Simulation summary

cubic K$_2$FeCl$_6$ in Fm$\bar{3}$m by DFT-PBE -> ΔH$_f$ -1.3 eV atom⁻¹
CsThBr3ClF in Pnma by r²SCAN+rVV10 -> magnetic moment per atom 0.0 μ_B/atom
monoclinic K$_2$CuPdCl$_6$ in P2$_1$/m by r²SCAN+rVV10 -> atomic volume 30 Å³/atom
tetragonal CeIrAl$_4$Si$_2$ in P4/mmm by DFT-PBE -> atomic volume 18 Å³/atom
rhombohedral AgTaCl$_6$ in R$\bar{3}$ by DFT-r2SCAN -> density 4.14 g/cm^3, decomposition energy ΔE$_d$ (compound minus competing phases) 2 meV per atom, atomisation energy per atom 3.68 eV atom⁻¹
trigonal Li$_2$Ba$_3$Cd$_2$S$_6$ in P$\bar{3}$m1 by r²SCAN+rVV10 -> ΔH$_f$ -1.6 eV atom⁻¹
zinc-blende beryllium selenide by r²SCAN+rVV10 -> static ε$_r$ 7
tetragonal BiScO$_2$Br$_2$ in P4mm by r²SCAN+rVV10 -> magnetic moment per atom 0.0 μ_B/atom